DFT results

TiN (100), bare, reaction [C5H7O2]* + Hf(NMe2)4 → NMe2* + [C5H7O2]Hf(NMe2)3* (Hf(NMe2)4 = tetrakis(dimethylamido)hafnium) at a full inhibitor layer of acetylacetone (enol) (bound by Hacac → C5H7O2* + ½ H2; 3.4 per nm²), less one molecule per cell,, simulation cell cross-section 1.78 nm² | r2SCAN+rVV10 | Bader net atomic charge of the reacting Ti at the saddle point 2.00 e | Bader net atomic charge of the reacting O at the saddle point -1.27 e | Bader net atomic charge of the reacting Hf at the saddle point 2.52 e | Bader net atomic charge of the reacting N at the saddle point -1.19 e